DFT results

| Formula | Case | Functional | Remark | s contribution to the local spin moment in the PAW sphere [electrons] | p spin population ρp inside the atom's PAW sphere [electrons] |
|---|---|---|---|---|---|
| amorphous InGaZnO4 of low density (5.53 g/cm³) | O atom (neighbours Ga at 1.82 Å (which has 3 O), In at 2.18 Å (5 O), In at 2.18 Å (6 O); 3.13 Å from the defect) at an O vacancy (charge +1; the missing O was bonded to 3 In and 1 Ga; nearest metals In at 1.7 Å, Ga at 2.0 Å, In at 2.5 Å, In at 2.5 Å and Zn at 3.3 Å) | DFT-r2SCAN | a learned potential made the glass; this form is never the stable one in HSE06 | 0.004 | 0.056 |